Simulation summary

Compound & Space group & Theory & E$_{f}$ [eV atom⁻¹] \\
\hline
Ga$_{2}$O$_{4}$Sr & P2$_{1}$, #4 & r2SCAN & -2.45 \\
Br$_{2}$OSn & Immm, #71 & r²SCAN+rVV10 & -0.96 \\